Simulation summary

With PBE, we obtain for orthorhombic Cr2NbSi6 (#21) (+2% (001) biaxial strain) an atomic volume of 13.4 Å^3/atom.

With HSE06@PBE, we obtain for cubic LaSrKTeO6 (#216) a computed smallest direct gap of 5.149 eV.

With GLLB-SC, we obtain for CO2 (P3221) (at 2.5 GPa) a computed smallest direct gap of 10.31 eV.

Calculations on GeZrO4 (P21/m) (-2% uniaxial strain along [010]) with PBE yield a cell length a of 5.624 angstrom, a b of 3.641 angstrom, a lattice parameter c of 7.035 angstrom, a calculated density of 5.352 g cm⁻³, a nearest-neighbor distance averaged over all atoms of 1.860 angstrom and a minimum distance from Zr to its nearest neighbors of 1.930 angstrom.

With PW91, we obtain for L10 PdZn (P4/mmm) (-1% uniaxial strain along [100]) a lowest zone-centre optic mode frequency (negative when imaginary) of 149.1 cm^-1.

Calculations on tetragonal ordered Rb0.6Na0.4Br (#139) (+4.5% (001) biaxial strain) with RPBE yield a directional harmonic mean hole mass ⟨1/mh*⟩⁻¹ of 2.429 m_0, an energy difference ΔE with respect to the unstrained lattice of 11.91 meV atom⁻¹ and an average in-plane normal stress (+ tensile, − compressive) of 0.906 GPa.

Calculations on trigonal ordered In0.5Ga0.5P (#156) (P3m1 atomic arrangement with 25% mixed pairs) with HSE06@PBE yield a computed bandgap of 1.51 eV. When In0.5Ga0.5P (alloy, F-43m) is measured, the band gap is 1.9 eV (298 K, direct, random alloy (disordered Ga/In)).

With BLYP, we obtain for an atomically thin sheet of SnTiS4 an E_vac − E_CBM of 6.13 eV.

Calculations on tetragonal ordered In0.5Al0.5Sb (#115) (uniaxially strained by -0.5% along [100]) with PBE+D3(BJ) yield a lowest zone-centre optic mode frequency (negative when imaginary) of 47.42 cm^-1.

With PBEsol, we obtain for orthorhombic Sn2AlLiO6 (#25) (remark: doubtful: it includes the strain energy of another functional's geometry) an E_f of -1.79 eV per atom.

With r2SCAN, we obtain for cubic AuMn (#221) (remark: not the ground state) an atomic volume of 16.5 Å^3/atom.

With GW (G0W0@LDA), we obtain for rock salt potassium iodide a computed bandgap of 5.99 eV. In experiments on it, the band gap is 6.3 eV (direct).